Ru(0001), with a quarter layer of O in hcp hollows (2×2), I atom (in HISi; bonded to Si, and to Ru of the surface) of reacted SiH2I2 (split into HISi (on O and Ru), H (on Ru) and I (on Ru)), coverage 0.99 per nm² by PBEsol ΔSCF on r²SCAN+rVV10 geometries (remark: its lab check passed, but had no case like this; other products may be lower) → I 3d5/2 core-level binding energy relative to E_F (calibrated against one experimental peak) 619.45 eV